[HSE06 on r2SCAN geometries] amorphous indium gallium zinc oxide with an atomic ratio of In:Ga:Zn = 3:1:1, O atom (bonded to 2 In and 2 Zn; 3.53 Å from the defect) at interstitial H (charge -1; as H on metal; nearest metals In at 1.7 Å, Ga at 2.4 Å, Ga at 2.9 Å, In at 2.9 Å and In at 3.2 Å) (remark: such values missed their lab check; a learned potential made the glass; usually not the lowest form at this charge): ¹⁷O quadrupole coupling C_Q (eQV_zz/h) = 3.55 MHz
[HSE06 on r2SCAN geometries] amorphous In-Zn oxide (In:Zn = 5:1), O atom (bonded to 4 In; 3.00 Å from the defect) at an O vacancy (charge +2; the missing O was bonded to 3 In; nearest metals In at 2.1 Å, In at 2.1 Å, In at 2.7 Å, Zn at 3.0 Å and In at 3.8 Å) (remark: such values missed their lab check; a learned potential made the glass): ¹⁷O quadrupole coupling C_Q (eQV_zz/h) = 2.79 MHz
[r2SCAN] amorphous In-Ga-Zn oxide (In:Ga:Zn = 10:1:1), O atom (bonded to 4 In at 2.10 to 2.37 Å), defect-free, quenched sample 7 (remark: such values missed their lab check; a learned potential made the glass): ¹⁷O quadrupole coupling C_Q (eQV_zz/h) = 2.00 MHz, quadrupolar asymmetry = 0.35
[HSE06 on r2SCAN geometries] amorphous indium gallium zinc oxide with an atomic ratio of In:Ga:Zn = 2:1:2, O atom (bonded to 4 In at 2.12 to 2.53 Å), sample 7, generated by quenching, no defect introduced (remark: such values missed their lab check; a learned potential made the glass): ¹⁷O quadrupole coupling C_Q (eQV_zz/h) = -3.87 MHz
[HSE06 on r2SCAN geometries] amorphous indium gallium zinc oxide with an atomic ratio of In:Ga:Zn = 1:2:1, O atom (bonded to 2 Ga and 2 Zn; 3.98 Å from the defect) at an O vacancy holding one H (charge -1; as H on metal; the missing O was bonded to 1 In, 1 Ga and 1 Zn; nearest metals Ga at 1.8 Å, Zn at 2.1 Å, In at 2.6 Å, Zn at 3.0 Å and Ga at 3.2 Å) (remark: such values missed their lab check; a learned potential made the glass; it may ionize in a larger cell; metals trap two of the electrons, and in HSE06 such forms are almost never as stable as charge +1): ¹⁷O quadrupole coupling C_Q (eQV_zz/h) = -1.87 MHz
[LAK on r2SCAN geometries] amorphous In-Ga mixed oxide with a molar In-to-Ga ratio of 1:5, O atom (bonded to 3 Ga; 1.81 Å from the defect) at interstitial H (charge -1; as a hydroxyl; nearest metals Ga at 2.4 Å, Ga at 2.5 Å, Ga at 2.5 Å, Ga at 2.7 Å and Ga at 2.8 Å) (remark: such values missed their lab check; a learned potential made the glass; metals trap two of the electrons, and in HSE06 such forms are almost never as stable as charge +1): ¹⁷O quadrupole coupling C_Q (eQV_zz/h) = -2.68 MHz
[HSE06 on r2SCAN geometries] amorphous Ga-Zn mixed oxide with a molar Ga-to-Zn ratio of 2:1, O atom (bonded to 2 Ga and 1 Zn; 3.08 Å from the defect) at an O vacancy (charge 0; the missing O was bonded to 3 Ga; nearest metals Ga at 1.5 Å, Ga at 1.9 Å, Ga at 2.2 Å, Ga at 3.1 Å and Zn at 3.4 Å) (remark: such values missed their lab check; a learned potential made the glass; includes a lasting rearrangement of the glass): ¹⁷O quadrupole coupling C_Q (eQV_zz/h) = 5.53 MHz
[HSE06 on r2SCAN geometries] amorphous Ga-Zn mixed oxide with a molar Ga-to-Zn ratio of 5:1, O atom (bonded to 2 Ga and 1 Zn at 1.85 to 2.00 Å) (the higher in coupling of 2 such), sample 7, generated by quenching, no defect introduced (remark: such values missed their lab check; a learned potential made the glass): ¹⁷O quadrupole coupling C_Q (eQV_zz/h) = 5.61 MHz
[HSE06 on r2SCAN geometries] amorphous In-Ga mixed oxide with a molar In-to-Ga ratio of 1:2, O atom (bonded to 1 In and 3 Ga at 1.90 to 2.26 Å), sample 6, generated by quenching, no defect introduced (remark: such values missed their lab check; a learned potential made the glass; the sign means little, as η is near 1): ¹⁷O quadrupole coupling C_Q (eQV_zz/h) = 1.60 MHz
[LAK on r2SCAN geometries] amorphous In-Ga-Zn oxide (In:Ga:Zn = 2:3:1), O atom (of a hydroxyl; neighbours Ga at 1.90 Å (which has 4 O), In at 2.24 Å (6 O), In at 2.57 Å (4 O); H at 0.989 Å; 0.99 Å from the defect) at interstitial H (charge -1; as a hydroxyl; nearest metals Ga at 2.4 Å, Ga at 2.8 Å, Zn at 2.8 Å, In at 2.9 Å and In at 3.1 Å) (remark: such values missed their lab check; a learned potential made the glass; it may ionize in a larger cell; metals trap two of the electrons, and in HSE06 such forms are almost never as stable as charge +1; includes a lasting rearrangement of the glass): ¹⁷O quadrupole coupling C_Q (eQV_zz/h) = 5.54 MHz, quadrupolar asymmetry = 0.86
[r2SCAN] amorphous In-Zn mixed oxide with a molar In-to-Zn ratio of 1:1, O atom (bonded to 1 In and 3 Zn at 1.98 to 2.24 Å), sample 7, generated by quenching, no defect introduced (remark: such values missed their lab check; a learned potential made the glass; the sign means little, as η is near 1): ¹⁷O quadrupole coupling C_Q (eQV_zz/h) = 2.60 MHz, quadrupolar asymmetry = 0.96
[HSE06 on r2SCAN geometries] amorphous indium gallium zinc oxide with an atomic ratio of In:Ga:Zn = 2:1:3, O atom (bonded to 2 In and 1 Zn at 1.95 to 2.12 Å), sample 3, generated by quenching, no defect introduced (remark: such values missed their lab check; a learned potential made the glass): ¹⁷O quadrupole coupling C_Q (eQV_zz/h) = 5.08 MHz
[HSE06 on r2SCAN geometries] amorphous Ga2O3, O atom (bonded to 3 Ga at 1.83 to 2.00 Å), defect-free, quenched sample 8 (remark: such values missed their lab check; a learned potential made the glass): ¹⁷O quadrupole coupling C_Q (eQV_zz/h) = 5.72 MHz
[r2SCAN] amorphous In-Ga-Zn oxide (In:Ga:Zn = 4:1:1), O atom (bonded to 3 In; 2.64 Å from the defect) at interstitial H (charge +1; as a hydroxyl; nearest metals In at 2.4 Å, In at 2.6 Å, In at 2.7 Å, Ga at 2.8 Å and Ga at 2.8 Å) (remark: such values missed their lab check; a learned potential made the glass; includes a lasting rearrangement of the glass): ¹⁷O quadrupole coupling C_Q (eQV_zz/h) = 5.01 MHz, quadrupolar asymmetry = 0.64
[HSE06 on r2SCAN geometries] amorphous indium gallium zinc oxide with an atomic ratio of In:Ga:Zn = 1:4:1, O atom (bonded to 2 In and 1 Ga; 3.35 Å from the defect) at an O vacancy holding one H (charge -1; as H on metal; the missing O was bonded to 3 Ga; nearest metals Ga at 1.6 Å, Ga at 1.7 Å, Ga at 2.1 Å, Ga at 3.4 Å and Ga at 3.5 Å) (remark: such values missed their lab check; a learned potential made the glass; metals trap two of the electrons, and in HSE06 such forms are almost never as stable as charge +1): ¹⁷O quadrupole coupling C_Q (eQV_zz/h) = 5.03 MHz
[r2SCAN] amorphous Ga-Zn mixed oxide with a molar Ga-to-Zn ratio of 1:1, O atom (bonded to 2 Ga and 1 Zn; 2.41 Å from the defect) at interstitial H (charge -1; as H on metal; nearest metals Zn at 1.7 Å, Ga at 1.8 Å, Zn at 2.6 Å, Ga at 2.7 Å and Zn at 2.7 Å) (remark: such values missed their lab check; a learned potential made the glass; usually not the lowest form at this charge): ¹⁷O quadrupole coupling C_Q (eQV_zz/h) = 5.24 MHz, quadrupolar asymmetry = 0.34